Simulation summary

Within r2SCAN meta-GGA, BaK2O7Ta2 (I4/mmm) is found to have a density of 6.48 g/cc, a signed distance to the hull of all other phases (positive above) of -33 meV atom⁻¹ and a cohesive energy of the solid of 6.29 eV per atom.
Within r2SCAN+rVV10, Cd2Lu (P6/mmm) is found to have an α_sol (flat surface) of 37 %, a negative of the ratio of the real to the imaginary part of the permittivity at 633 nm of 0.70, a reflectance at 633 nm of 61 %, a visible light transmittance of a film 10 nm thick of 42 % and a difference in reflectivity between polarization directions at a wavelength of 633 nm of 18 points.